DFT results

[r2SCAN+rVV10] CaCl2O4 in Ccce, No. 68: V_zz at the Ca nucleus = 2.01 ×10²¹ V/m², calcium electric field gradient (EFG) asymmetry parameter = 0.19, magnitude of e²qQ/h at the Ca site = 1.98 MHz, highest-frequency Ca NQR line = 0.424 MHz, V_zz at the Cl nucleus = -55.4 ×10²¹ V/m², chlorine electric field gradient (EFG) asymmetry parameter = 0.47
[r2SCAN] HfTiRh in I4mm: hafnium 5d density of states at the Fermi energy per eV per hafnium atom = 0.43, titanium 3d density of states at the Fermi energy per eV per titanium atom = 0.58, rhodium 4d density of states at the Fermi energy per eV per rhodium atom = 0.46
[r2SCAN] AuPdTi4 in P4/mmm, No. 123: color coordinate L* = 82, CIE 1976 a* coordinate = -3, yellowness (b*) = 4, chroma C* = 4
[r2SCAN] CuIr5Y6 in Immm, No. 71: ε_1 at 633 nm = -6.8, imaginary relative permittivity (2nk) at 633 nm = 11
[r2SCAN] Cu4K2Se9Y4 in C2/m, No. 12: band center ε_4p − E_VBM of occupied Se states = -3.03 eV
[r2SCAN] Co2NiSc3Sn3 in P-62m, No. 189 (remark: metallic, and in good metals electrons carry most of the heat): Pugh's ductility index (B/G) = 1.76, P-wave velocity V_P = 5.24 km/s, transverse sound velocity = 2.98 km/s, average elastic wave velocity v_m = 3.31 km/s, θ_Debye = 380 K, amorphous limit of the lattice thermal conductivity = 0.93 W m⁻¹ K⁻¹
[r2SCAN] Ba8PdPt2Au in P2/m: worst-axis ρ_0λ = 60.4 ×10⁻¹⁶ Ω m²
[r2SCAN] Pd3Au4Zn in C2/m: avg. Bader charge (Pd) = -0.03 e, avg. Bader charge (Au) = -0.13 e, avg. Bader charge (Zn) = 0.61 e